Computed values

Formula, System, Theory, Effective coordination of Sr atoms, Average first-shell bond length of Sr [Å], Effective coordination of Hf atoms, Average first-shell bond length of Hf [Å], Effective coordination of O atoms, Average first-shell bond length of O [Å]
polar orthorhombic HfO2 (space group 29) with cation-site Sr at 3.12% and compensating O vacancies on 1.56% of the O sublattice, "(001) layer biaxially strained by +3%, one Hf31SrO63 quasirandom cell, no configurational averaging", r²SCAN+rVV10, 6.4, 2.471, 6.3, 2.137, 3.2, 2.141